Calculated properties

monoclinic ZrO2 (space group #14), N_O-F_O, charge -1, spin 1/2, on the O site with 4 Zr at a mean 2.21 Å and the O site with 3 Zr at a mean 2.09 Å, about C1 symmetry, nucleus: Zr with 7 O at 2.05 to 2.30 Å, 3.3 Å from the atom with the most spin
functional: r2SCAN on HSE06 geometries
remark: hardly checked against measurements for such a metal; the orbital term is left out, and may be large; the isotropic part lacks core polarization; in a test radical the isotropic part was over 25% off the all-electron value
anisotropic component (A∥ − A_iso)/2 of the ⁹¹Zr hyperfine tensor: -1.72 MHz

HfZrO4 (space group #7), Mg_Hf-C_O, polar orthorhombic phase, Hf and Zr in alternate (001) planes, charge -1, spin 1/2, on the O site with 2 Hf and 1 Zr at a mean 2.11 Å, about C1 symmetry, nucleus: Zr with 7 O at 2.02 to 2.28 Å and 1 C at 2.54 Å, 2.54 Å from the atom with the most spin
functional: DD-PBE0 on HSE06 geometries
remark: the isotropic part lacks core polarization
anisotropic component (A∥ − A_iso)/2 of the ⁹¹Zr hyperfine tensor: -1.36 MHz

ZrSiO4 (space group #141), V_O-La_Zr, charge 0, spin 1/2, about Cs symmetry, nucleus: Zr with 7 O at 2.06 to 2.26 Å, 3.17 Å from the atom with the most spin
functional: r2SCAN on HSE06 geometries
remark: this charge is never the stable one; the isotropic part lacks core polarization; in a test radical the isotropic part was over 25% off the all-electron value
anisotropic component (A∥ − A_iso)/2 of the ⁹¹Zr hyperfine tensor: -2.80 MHz

C-type Y2O3, Zr_Y-Zr_Y, charge -1, spin 1/2, on the Y site with 6 O at a mean 2.28 Å and the Y site with 6 O at a mean 2.28 Å, about C1 symmetry, nucleus: Zr with 6 O at 2.10 to 2.81 Å, part of the defect, 3.49 Å from the atom with the most spin
functional: DD-PBE0 on HSE06 geometries
remark: hardly checked against measurements for such a metal; the orbital term is left out, and may be large; the isotropic part lacks core polarization
anisotropic component (A∥ − A_iso)/2 of the ⁹¹Zr hyperfine tensor: 0.34 MHz